Simulation summary

monoclinic La2AuSn2 [C2/m]
functional: r2SCAN
net spin moment (with spin-orbit coupling): 0.83 μB per formula unit

orthorhombic Y3ZnSn2 [Pnma]
functional: r2SCAN
net spin moment (with spin-orbit coupling): 0.33 μB per formula unit